First-principles data

formula & symmetry & theory & static dielectric constant ε$_{0}$ \\
\hline
KScO$_{2}$ & R-3m, rhombohedral & r²SCAN & 16 \\
Cs$_{2}$HfF$_{6}$ & Fm-3m, cubic & r²SCAN & 7 \\
KLiSe & P4/nmm, tetragonal & r2SCAN+rVV10 & 8 \\
RhAsSe & P213 & r2SCAN+rVV10 & 22 \\
LiEr3SiS7 & P63 & r2SCAN+rVV10 & 15 \\
ScInS$_{2}$ & R-3m, rhombohedral & r2SCAN+rVV10 & 55 \\